First-principles data

1. BeCdZn2S4 in R3m, No. 160: r2SCAN volume 19.6 Å3/atom